Computed values

Task: estimate the harmonic transition-state theory on RPBE//rev-vdW-DF2 result for SiCl3CH2CHCH2* → CH2CHCH2* + SiCl3* on Ni-terminated δ-Ni2Si(100) (b < a < c).
Answer: log10 of the forward rate constant in s⁻¹ (200 °C) -3.2, log10 of the forward rate constant in s⁻¹ (300 °C) -0.3, log10 of the forward rate constant in s⁻¹ (400 °C) 1.8, log10 of the backward rate constant in s⁻¹ (300 °C, per site at unit coverages) -6.5 and log10 of the reaction probability per collision from the gas (300 °C) -16.2

Q: What does harmonic transition-state theory on RPBE//rev-vdW-DF2 give for the reaction Ni(dmap)2* → Ni(CH3N(CH3)CH2C(CH3)O)(dmap)* + H* on Ni/Si-terminated NiSi(111) (dmap: 1-dimethylamino-2-propoxide)?
A: The log10 of the forward rate constant in s⁻¹ (200 °C) is 7.4, the log10 of the forward rate constant in s⁻¹ (300 °C) is 8.5, the log10 of the forward rate constant in s⁻¹ (400 °C) is 9.4, the log10 of the backward rate constant in s⁻¹ (300 °C, per site at unit coverages) is -2.8 and the log10 of the reaction probability per collision from the gas (300 °C) is -6.9.